Calculated properties

HSE06 with r2SCAN's spin-orbit shift run on 2D heterostructure MoSi2N4/PtSSe finished: theoretical bandgap of PtSSe = 2.111 eV, theoretical bandgap of MoSi2N4 = 2.396 eV
HSE06 with r2SCAN's spin-orbit shift run on 2D heterostructure HfS3/SnS2 finished: theoretical bandgap of SnS2 = 2.457 eV, theoretical bandgap of HfS3 = 1.937 eV
HSE06 with r2SCAN's spin-orbit shift run on 2D heterostructure PtSe2/SnS2 finished: theoretical bandgap of SnS2 = 2.457 eV, theoretical bandgap of PtSe2 = 1.741 eV
HSE06 with r2SCAN's spin-orbit shift run on 2D heterostructure GaTe/ZrSe3 finished: theoretical bandgap of ZrSe3 = 1.222 eV, theoretical bandgap of GaTe = 2.105 eV
HSE06 with r2SCAN's spin-orbit shift run on 2D heterostructure MoTeSe/WS2 finished: theoretical bandgap of WS2 = 2.044 eV, theoretical bandgap of MoTeSe = 1.592 eV
HSE06 with r2SCAN's spin-orbit shift run on 2D heterostructure In2Se3-tet/WTe2 finished: theoretical bandgap of WTe2 = 1.139 eV, theoretical bandgap of In2Se3-tet = 1.504 eV
HSE06 with r2SCAN's spin-orbit shift run on 2D heterostructure SbI3/PbFI finished: theoretical bandgap of PbFI = 2.774 eV, theoretical bandgap of SbI3 = 2.416 eV
HSE06 with r2SCAN's spin-orbit shift run on 2D heterostructure phosphorene/ZrNI finished: theoretical bandgap of ZrNI = 1.168 eV, theoretical bandgap of phosphorene = 1.554 eV
HSE06 with r2SCAN's spin-orbit shift run on SnS on PtTeS (remark: unreliable, as it has next to no gap) finished: theoretical bandgap of PtTeS = 1.230 eV, theoretical bandgap of SnS = 2.126 eV
HSE06 with r2SCAN's spin-orbit shift run on PtTe2 on Mo0.75W0.25Se2 finished: theoretical bandgap of Mo0.75W0.25Se2 = 1.776 eV, theoretical bandgap of PtTe2 = 0.646 eV
HSE06 with r2SCAN's spin-orbit shift run on 2D heterostructure WSi2N4/MoxW1−xTe2 (x = 0.5) finished: theoretical bandgap of Mo0.5W0.5Te2 = 1.286 eV, theoretical bandgap of WSi2N4 = 2.730 eV
HSE06 with r2SCAN's spin-orbit shift run on 2D heterostructure GaSe/PtSe2 finished: theoretical bandgap of PtSe2 = 1.741 eV, theoretical bandgap of GaSe = 2.983 eV